Calculated properties

## B₂SO₆ (space group No. 5)
r2SCAN, of the electrons alone, at long wavelengths results
birefringence: 0.067
index of refraction (n): 1.575